Computed values

Formula & Space group & Case & Functional & Remark & Result \\
\hline
ordered NbW$_{0.5}$Mo$_{0.5}$Se$_{4}$ & Pmm2, no. 25 & -1% (010) biaxial strain & GFN1-xTB (tight binding) & - & cell volume per atom 18 Å³/atom \\
titanium tantalum niobium nitride (TiTaNbN$_{3}$) & C2/m, no. 12 & - & r2SCAN meta-GGA & - & ΔH$_{f}$ -1.4 eV atom⁻¹ \\
scandium indium aluminum nitride (ScInAlN$_{3}$) & P3m1, no. 156 & - & PBE0 & - & calculated smallest direct gap 4.247 eV \\
Rb$_{2}$Cs$_{2}$NCl & Pm, no. 6 & - & WC & doubtful & near-Fermi-level density of states (DOS, window half-width ≈ 0.4 eV) 0.243 states/eV per atom \\